Simulation summary

MACE-MPA-0 (machine-learned potential) predicts that IrLaSi3(100) (No. 107) (slab thickness = 6.4 Å) has a surface energy of 1.22 J/m2.
GGA-PBEsol gives AgAl2Cu(110) (No. 99) (slab thickness = 4.0 Å) a surface energy of 1.22 J/m2.
r²SCAN predicts that AlAs3GaIn(11-20) (No. 156) (slab thickness = 4.2 Å) has a surface energy of 0.54 J/m2.
GGA-PBE gives the (11-20) surface of CuInS2 (P3m1) (7.9 Å film) a surface energy of 0.28 J/m2.